{"formula": "CaMn3Sn4O12", "sg": "Im-3", "xc": "r2SCAN+U", "magnetization M [Bohr magnetons per atom]": 0.00}
{"formula": "La6Zn2N", "sg": "P21/c", "xc": "DFT (r2SCAN)", "magnetization M [Bohr magnetons per atom]": 0.11}
{"formula": "LaMnSiN", "sg": "No. 129", "xc": "DFT (r2SCAN)", "magnetization M [Bohr magnetons per atom]": 0.00}
{"formula": "Ca₂NpF₈", "sg": "No. 139", "xc": "r2SCAN+U", "magnetization M [Bohr magnetons per atom]": 0.27}
{"formula": "MnTiO4", "sg": "I-4m2", "xc": "r2SCAN+U", "magnetization M [Bohr magnetons per atom]": 0.50}
{"formula": "La₃Y₂", "sg": "No. 164", "xc": "DFT (r2SCAN)", "magnetization M [Bohr magnetons per atom]": 0.00}
{"formula": "CsPb2TiCl8", "sg": "P-1", "xc": "r2SCAN+U+rVV10", "magnetization M [Bohr magnetons per atom]": 0.08}
{"formula": "Ce₃PtIn₁₁", "sg": "No. 123", "xc": "DFT (r2SCAN)", "magnetization M [Bohr magnetons per atom]": 0.00}
{"formula": "NaCdNpBr₆", "sg": "No. 163", "xc": "r2SCAN+U", "magnetization M [Bohr magnetons per atom]": 0.44}
{"formula": "Mn₂₃B₃C₃", "sg": "No. 160", "xc": "DFT (r2SCAN)", "magnetization M [Bohr magnetons per atom]": 0.14}
{"formula": "Ti3PdO", "sg": "Pm-3m", "xc": "DFT (r2SCAN)", "magnetization M [Bohr magnetons per atom]": 0.20}
{"formula": "Na₂LiRuF₆", "sg": "No. 14", "xc": "DFT (r2SCAN)", "magnetization M [Bohr magnetons per atom]": 0.10}
{"formula": "FePd₆Te", "sg": "No. 123", "xc": "DFT (r2SCAN)", "magnetization M [Bohr magnetons per atom]": 0.57}
{"formula": "CaMnFeP₂", "sg": "No. 119", "xc": "DFT (r2SCAN)", "magnetization M [Bohr magnetons per atom]": 0.20}
{"formula": "Cs₂SrUSe₄", "sg": "No. 10", "xc": "r2SCAN+rVV10", "magnetization M [Bohr magnetons per atom]": 0.00}
{"formula": "CuAmOTe", "sg": "No. 129", "xc": "DFT (r2SCAN)", "magnetization M [Bohr magnetons per atom]": 1.52}
{"formula": "NbFeIr₂", "sg": "No. 123", "xc": "DFT (r2SCAN)", "magnetization M [Bohr magnetons per atom]": 0.00}
{"formula": "ordered Hf₀.₅Ti₁.₅Zn", "sg": "No. 123", "xc": "DFT (r2SCAN)", "magnetization M [Bohr magnetons per atom]": 0.07}
{"formula": "La₄GeAsN", "sg": "No. 63", "xc": "r2SCAN+rVV10", "magnetization M [Bohr magnetons per atom]": 0.16}
{"formula": "NpH₂Br₆", "sg": "No. 58", "xc": "r2SCAN+rVV10", "magnetization M [Bohr magnetons per atom]": 0.00}
{"formula": "Ni₃Ir₂Ga₃", "sg": "No. 65", "xc": "DFT (r2SCAN)", "magnetization M [Bohr magnetons per atom]": 0.09}
{"formula": "Mn₄GaGe₃", "sg": "No. 146", "xc": "DFT (r2SCAN)", "magnetization M [Bohr magnetons per atom]": 0.00}
{"formula": "TlAg₂CaF₈", "sg": "No. 10", "xc": "DFT (r2SCAN)", "magnetization M [Bohr magnetons per atom]": 0.08}
{"formula": "Li4ScNp3S8", "sg": "R-3m", "xc": "DFT (r2SCAN)", "magnetization M [Bohr magnetons per atom]": 0.75}
{"formula": "Li4SrCu3F12", "sg": "Im-3", "xc": "r2SCAN+U", "magnetization M [Bohr magnetons per atom]": 0.15}
{"formula": "Rb3NaCo2Cl8", "sg": "P-3m1", "xc": "r2SCAN+U+rVV10", "magnetization M [Bohr magnetons per atom]": 0.00}
{"formula": "Ti₃Fe₂In", "sg": "No. 123", "xc": "DFT (r2SCAN)", "magnetization M [Bohr magnetons per atom]": 0.15}
{"formula": "Ni₃(PO₄)(P₂O₇)", "sg": "No. 14", "xc": "r2SCAN+U", "magnetization M [Bohr magnetons per atom]": 0.00}
{"formula": "K₃UBr₆", "sg": "No. 14", "xc": "r2SCAN+U", "magnetization M [Bohr magnetons per atom]": 0.30}
{"formula": "AlCrRhO₆", "sg": "No. 102", "xc": "DFT (r2SCAN)", "magnetization M [Bohr magnetons per atom]": 0.00}
{"formula": "Nb2Fe3Ru", "sg": "P63/mmc", "xc": "DFT (r2SCAN)", "magnetization M [Bohr magnetons per atom]": 0.00}
{"formula": "VRu₂Pt", "sg": "No. 123", "xc": "DFT (r2SCAN)", "magnetization M [Bohr magnetons per atom]": 0.00}